Task: estimate the DFT-r2SCAN result for orthorhombic Mn11 Si5 (space group Amm2).
Answer: magnetization M 1.51 μ_B/atom

Q: What does r2SCAN+rVV10 give for orthorhombic H2 Sn1 Sr3 (space group Cmcm)?
A: The magnetization M is 0.00 μ_B/atom.

Task: estimate the r2SCAN+rVV10 result for tetragonal Ag1 Ba2 In1 Te4 (space group I-42m).
Answer: magnetization M 0.00 μ_B/atom

Task: estimate the DFT-r2SCAN result for tetragonal Bi1 Pt5 Y10 (space group P4/nbm) (remark: the magnetic order is undecided).
Answer: magnetization M 0.06 μ_B/atom

Q: What does DFT-r2SCAN give for orthorhombic Co2 Ru1 W1 (space group Cmcm)?
A: The maximum atomic magnetic moment μ_max is 1.15 Bohr magnetons, the saturation magnetization is 0.00 T, the absolute spin polarisation at the Fermi level is 0.00 % and the FM stabilisation energy against the most favourable competing order is -39 meV per magnetic atom.

Task: estimate the r2SCAN+rVV10 result for monoclinic potassium trivanadate (space group P21/m).
Answer: theoretical density 3.46 g/cm^3 and cohesive energy 5.77 eV atom⁻¹

Q: What does DFT-r2SCAN give for orthorhombic Cs2 P2 S6 (space group Immm)?
A: The theoretical density is 2.73 g/cm^3, the signed distance to the hull of all other phases (positive above) is -69 meV atom⁻¹ and the cohesive energy is 3.43 eV atom⁻¹.

Task: estimate the DFT-r2SCAN result for rhombohedral Au2 N2 Ti3 (space group R-3m).
Answer: magnetization M 0.17 μ_B/atom

Q: What does r2SCAN+rVV10 give for triclinic Al1 As1 Cs2 Li1 P1 (space group P-1)?
A: The theoretical density is 3.47 g/cm^3, the signed distance to the hull of all other phases (positive above) is 95 meV atom⁻¹ and the cohesive energy is 2.95 eV atom⁻¹.

Q: What does r2SCAN+rVV10 give for RbScTe2 (space group R-3m)?
A: The magnetization M is 0.00 μ_B/atom.

Task: estimate the PBE0 result for monoclinic Al8 Ba8 N1 O39 Sr7 Y9 (space group Pm).
Answer: calculated E_gap 4.77 eV

Q: What does DFT-r2SCAN give for ErSc4SbAs4 (space group I4/m) (face: (0 0 1))?
A: The contribution of {001} to the surface area of the equilibrium crystal shape (ECS) is 37 %.